r²SCAN predicts that Be migration by the interstitial mechanism in CoSi2 (space group Fm-3m) has a q$_{Bader}$(Be) at the transition state of 1.59 e, a magnetic moment of Be at the transition state of 0 μ_B, a transition-state relaxation volume of 9.8 Å3, a shortest Be-Co interatomic distance at the saddle point of 2.02 Å and a shortest Be-Si interatomic distance at the saddle point of 2.07 Å.

r²SCAN gives a beryllium interstitial ($\mathrm{Be_{i}}$) in titanium nitride (TiN) (space group Fm$\bar{3}$m, No. 225) a q$_{Bader}$(Be) of 1.65 e, a Be site moment, m(Be) of 0 μ_B, a V$_{rel}$ of 8.4 Å3, a closest Be-N contact of 1.70 Å and a closest Be-Ti contact of 2.14 Å.

r²SCAN predicts that beryllium hopping between interstitial positions in molybdenum monocarbide (MoC) (space group P$\bar{6}$m2, No. 187) has a QTAIM charge of Be in the ground-state configuration of 1.46 e, a Be magnetic moment in the lowest-energy configuration of 0 μ_B, a relaxation volume Ω$_{rel}$ of the lowest-energy state of 5.9 Å3 and a shortest Be-C distance in the lowest-energy state of 1.71 Å.

r²SCAN predicts that Be on Ga's site next to interstitial Li in wurtzite GaN (space group P63mc) (charge 0, atom: Be with 4 N at 1.70 to 1.97 Å and 1 Li at 2.10 Å, part of the defect) has a Be Bader charge q (ground state) of 1.70 e.

r²SCAN gives vacancy-assisted beryllium migration in tungsten carbide (WC) (space group P$\bar{6}$m2, No. 187) (on the C sublattice, in a pair with one C vacancy) a q$_{Bader}$(Be) at the transition state of 1.32 e, a magnetic moment of Be at the transition state of 0 μ_B, a transition-state relaxation volume of 4.7 Å3, a shortest Be-W interatomic distance at the saddle point of 2.20 Å and a shortest Be-C interatomic distance at the saddle point of 2.86 Å.

r²SCAN predicts that Be on B's site next to a vacancy of N in h-BN (space group P63/mmc) (at the measured lattice, charge -2, atom: Be with 2 N at 1.60 Å and 2 B at 2.10 Å, part of the defect) has a Be Bader charge q (ground state) of 1.62 e.